- amorphous Ga-Zn oxide (Ga:Zn = 1:1), O atom (bonded to 2 Ga and 1 Zn at 1.83 to 1.90 Å) (the higher in coupling of 2 such), defect-free, quenched sample 8: DFT-r2SCAN (remark: such values missed their lab check; a learned potential made the glass) quadrupole coupling C_Q of ¹⁷O 5.88 MHz, field-gradient asymmetry η 0.14
- amorphous gallium-zinc oxide (1:2 Ga:Zn), O atom (bonded to 1 Ga and 3 Zn; 2.54 Å from the defect) at an O vacancy with one H 3.8 Å away (charge -1; as H on metal; the missing O was bonded to 2 Ga and 1 Zn; the metals nearest to the vacant site are Zn at 1.7 Å, Ga at 1.8 Å, Zn at 2.1 Å, Zn at 2.4 Å and Zn at 2.8 Å): DFT-r2SCAN (remark: such values missed their lab check; a learned potential made the glass; metals trap two of the electrons, and in HSE06 such forms are almost never as stable as charge +1) quadrupole coupling C_Q of ¹⁷O -2.82 MHz, field-gradient asymmetry η 0.34
- amorphous indium-gallium oxide (1:5 In:Ga), O atom (bonded to 1 In and 2 Ga at 1.85 to 2.05 Å), defect-free, quenched sample 8: HSE06 on r2SCAN geometries (remark: such values missed their lab check; a learned potential made the glass) quadrupole coupling C_Q of ¹⁷O 5.24 MHz
- amorphous multicomponent oxide with In, Ga and Zn cations in a mole ratio of 3:2:1, O atom (bonded to 3 In at 2.04 to 2.12 Å), defect-free, quenched sample 5: HSE06 on r2SCAN geometries (remark: such values missed their lab check; a learned potential made the glass) quadrupole coupling C_Q of ¹⁷O 4.99 MHz
- amorphous gallium-zinc oxide (1:5 Ga:Zn), O atom (bonded to 4 Zn; 3.84 Å from the defect) at an O vacancy (charge +2; the missing O was bonded to 4 Zn; nearest metals Zn at 2.3 Å, Zn at 2.4 Å, Zn at 2.6 Å, Zn at 3.3 Å and Zn at 3.4 Å): HSE06 on r2SCAN geometries (remark: such values missed their lab check; a learned potential made the glass) quadrupole coupling C_Q of ¹⁷O -1.70 MHz
- amorphous multicomponent oxide with In, Ga and Zn cations in a mole ratio of 2:1:3, O atom (bonded to 1 In and 2 Zn; to 1 In and 3 Zn without the defect; 3.05 Å from the defect) at an O vacancy holding one H (charge +1; as H on metal; the missing O was bonded to 2 In and 2 Zn; nearest metals Zn at 2.0 Å, In at 2.3 Å, In at 2.3 Å, Zn at 3.0 Å and Zn at 3.1 Å): HSE06 on r2SCAN geometries (remark: such values missed their lab check; a learned potential made the glass) quadrupole coupling C_Q of ¹⁷O 5.24 MHz
- amorphous In-Zn oxide (In:Zn = 5:1), O atom (neighbours In at 2.12 Å (which has 5 O), In at 2.13 Å (5 O), Zn at 2.21 Å (5 O), In at 2.36 Å (6 O); 2.03 Å from the defect) at an O vacancy holding one H (charge +1; as H on metal; the missing O was bonded to 4 In; nearest metals In at 2.0 Å, In at 2.3 Å, In at 2.5 Å, In at 2.9 Å and Zn at 3.4 Å): LAK on r2SCAN geometries (remark: such values missed their lab check; a learned potential made the glass) quadrupole coupling C_Q of ¹⁷O 3.06 MHz, field-gradient asymmetry η 0.85
- amorphous indium-gallium oxide (1:2 In:Ga), O atom (bonded to 1 In and 2 Ga; 3.34 Å from the defect) (the lower in coupling of 2 such) at an O vacancy (charge 0; the missing O was bonded to 3 In and 1 Ga; nearest metals In at 1.7 Å, Ga at 2.1 Å, In at 2.3 Å, In at 2.4 Å and Ga at 3.0 Å): DFT-r2SCAN (remark: such values missed their lab check; a learned potential made the glass; the sign means little, as η is near 1) quadrupole coupling C_Q of ¹⁷O -3.17 MHz, field-gradient asymmetry η 0.95
- amorphous indium-gallium oxide (2:1 In:Ga), O atom (bonded to 4 In at 2.15 to 2.32 Å), defect-free, quenched sample 8: HSE06 on r2SCAN geometries (remark: such values missed their lab check; a learned potential made the glass) quadrupole coupling C_Q of ¹⁷O -3.07 MHz
- Ga$_2$O$_3$ in the amorphous phase, O atom (bonded to 3 Ga; 2.90 Å from the defect) at interstitial H (charge -1; as H on metal; nearest metals Ga at 1.6 Å, Ga at 1.8 Å, Ga at 2.8 Å, Ga at 2.8 Å and Ga at 3.0 Å): HSE06 on r2SCAN geometries (remark: such values missed their lab check; a learned potential made the glass; usually not the lowest form at this charge; includes a lasting rearrangement of the glass) quadrupole coupling C_Q of ¹⁷O 6.20 MHz
- amorphous gallium-zinc oxide (5:1 Ga:Zn), O atom (bonded to 2 Ga and 1 Zn; 3.00 Å from the defect) at an O vacancy holding one H (charge +1; as H on metal; the missing O was bonded to 3 Ga; nearest metals Ga at 1.8 Å, Ga at 2.1 Å, Ga at 2.9 Å, Ga at 3.1 Å and Ga at 3.7 Å): LAK on r2SCAN geometries (remark: such values missed their lab check; a learned potential made the glass; includes a lasting rearrangement of the glass) quadrupole coupling C_Q of ¹⁷O 5.36 MHz
- amorphous In-Zn oxide (In:Zn = 1:3), O atom (bonded to 2 In and 1 Zn; to 2 In and 2 Zn without the defect; 2.19 Å from the defect) at an O vacancy (charge +2; the missing O was bonded to 2 In and 2 Zn; nearest metals In at 2.4 Å, In at 2.5 Å, Zn at 2.5 Å, Zn at 2.9 Å and Zn at 2.9 Å): LAK on r2SCAN geometries (remark: such values missed their lab check; a learned potential made the glass) quadrupole coupling C_Q of ¹⁷O 4.41 MHz
- amorphous multicomponent oxide with In, Ga and Zn cations in a mole ratio of 2:3:1, O atom (bonded to 2 In and 1 Zn at 1.95 to 2.08 Å), defect-free, quenched sample 4: HSE06 on r2SCAN geometries (remark: such values missed their lab check; a learned potential made the glass) quadrupole coupling C_Q of ¹⁷O 3.68 MHz
- amorphous multicomponent oxide with In, Ga and Zn cations in a mole ratio of 5:1:3, O atom (bonded to 1 In, 1 Ga and 2 Zn; 3.41 Å from the defect) at an O vacancy (charge +2; the missing O was bonded to 2 In and 2 Zn; nearest metals Zn at 1.8 Å, Zn at 2.0 Å, In at 2.4 Å, In at 2.4 Å and Ga at 3.1 Å): HSE06 on r2SCAN geometries (remark: such values missed their lab check; a learned potential made the glass; includes a lasting rearrangement of the glass) quadrupole coupling C_Q of ¹⁷O 1.74 MHz
- amorphous In-Ga-Zn oxide (In:Ga:Zn = 3:1:1), O atom (bonded to 2 In and 1 Zn; 3.57 Å from the defect) at an O vacancy holding one H (charge +1; as H on metal; the missing O was bonded to 1 In and 2 Ga; nearest metals Ga at 1.9 Å, Ga at 2.2 Å, In at 2.8 Å, In at 3.4 Å and In at 3.5 Å): LAK on r2SCAN geometries (remark: such values missed their lab check; a learned potential made the glass) quadrupole coupling C_Q of ¹⁷O 4.95 MHz
- amorphous In-Ga-Zn oxide (In:Ga:Zn = 2:1:2), O atom (bonded to 2 In and 1 Zn; 2.76 Å from the defect) at an O vacancy with one H 2.1 Å away (charge -1; as H on metal; the missing O was bonded to 3 In and 1 Zn; the metals nearest to the vacant site are Zn at 1.7 Å, In at 1.7 Å, In at 2.1 Å, In at 2.6 Å and Zn at 3.6 Å): DFT-r2SCAN (remark: such values missed their lab check; a learned potential made the glass; it may ionize in a larger cell; metals trap two of the electrons, and in HSE06 such forms are almost never as stable as charge +1) quadrupole coupling C_Q of ¹⁷O 5.31 MHz, field-gradient asymmetry η 0.29